a-In–Ga–Zn–O with cation ratio In:Ga:Zn = 4:2:3, O atom (neighbours In at 2.08 Å (which has 5 O), Zn at 2.17 Å (4 O), In at 2.17 Å (5 O), In at 2.23 Å (6 O); 2.51 Å from the defect) at an O vacancy (charge 0; the missing O was bonded to 1 In, 1 Ga and 2 Zn; nearest metals Ga at 1.5 Å, Zn at 1.7 Å, Zn at 2.1 Å, In at 2.4 Å and Zn at 3.4 Å), broadening of 1 eV, energy axis shifted so the ZnO peak matches experiment by r2SCAN with half a core hole (remark: not checked against measurements; a learned potential made the glass) => peak cross-section of the O K-edge absorption (1st of 3 peaks) 1.38 Mb, peak cross-section of the O K-edge absorption (2nd of 3 peaks) 0.71 Mb, peak cross-section of the O K-edge absorption (3rd of 3 peaks) 0.77 Mb